At the rev-vdW-DF2 level, WO2Br2 (space group Pmma) (-1% uniaxial strain along [100]) shows an a-axis lattice constant of 7.469 Å, a unit-cell edge length b of 8.544 Å, a c lattice constant of 3.897 Å, a mass density of 5.017 g cm⁻³, an average nearest-neighbor distance of 2.080 Å and a minimum first-shell distance around O of 1.778 Å.